Simulation summary

We ran r²SCAN on Zn$_\text{Ge}$ in hexagonal GeO$_2$ (sublattice concentration 1/9) and found that its substitutional energy is 5.6 eV. When Sb$_\text{Te}$ in Sc$_2$Se$_2$Te in Immm (sublattice concentration 1/9) is calculated with PET-OMat-S (machine-learned potential), the substitutional energy is 1.5 eV. We ran GGA-PBEsol on F$_\text{B}$ in Rh$_9$La$_3$B$_2$Sb in P$\bar{3}$m1 (sublattice concentration 1/4) and found that its substitutional energy is 0.8 eV. When Te$_\text{S}$ in HgAgSBr in Pmma (sublattice concentration 1/8) is calculated with r2SCAN+SOC (remark: doubtful: it includes the strain energy of another functional's geometry), the substitutional energy is 0.3 eV. When Sb$_\text{Te}$ in HgCd$_2$SeTe$_2$ in C2 (sublattice concentration 1/8) is calculated with GGA-PBEsol, the substitutional energy is 1.0 eV. When Sb substituting for Sn (4-fold site) in Pt2AgSn4 in R-3m (1 in 16) is calculated with r2SCAN+SOC (remark: doubtful: it includes the strain energy of another functional's geometry), the substitutional energy is 0.3 eV. When Cd$_\text{Nb}$ in A15 Nb$_3$Si in Pm$\bar{3}$n (sublattice concentration 1/24) is calculated with PET-OMAD-S (machine-learned potential), the substitutional energy is 1.3 eV. We ran GGA-PBEsol on S$_\text{O}$ (2-fold site) in VCdNaO$_4$ in Cmcm (sublattice concentration 1/16) and found that its substitutional energy is 2.4 eV. When Pt substituting for Pb in PbO2 in Pnma (1 in 8) is calculated with HSE, the substitutional energy is 0.7 eV. When Pt$_\text{As}$ in NbAs in I4$_1$md (sublattice concentration 1/18) is calculated with r2SCAN-L (remark: doubtful: it includes the strain energy of another functional's geometry), the substitutional energy is 2.4 eV. We ran HSE on Sb substituting for Rh in Nb3Rh in Pm-3n (1 in 8) and found that its substitutional energy is 0.7 eV. We ran r²SCAN on Al substituting for Pt (next to 6 Se) in a sheet of Pt2SSe3 (1 in 12) and found that its substitutional energy is -0.5 eV. We ran HSE on Ge$_\text{As}$ in AuTi$_4$AsN$_2$ in P$\bar{6}$m2 (sublattice concentration 1/4) and found that its substitutional energy is 0.7 eV. When Hg$_\text{Ga}$ in GaCr$_6$As in Pm$\bar{3}$ (sublattice concentration 1/4) is calculated with GGA-PBEsol, the substitutional energy is 2.7 eV. We ran PET-OMat-S (machine-learned potential) on Ta substituting for Nb (site 3 of 3) in Nb5Ru6Pt in C2/m (1 in 10) and found that its substitutional energy is -0.4 eV. We ran GGA-PBEsol on Bi$_\text{Si}$ in Al$_3$Co$_3$Si in R$\bar{3}$m (sublattice concentration 1/4) and found that its substitutional energy is 2.7 eV.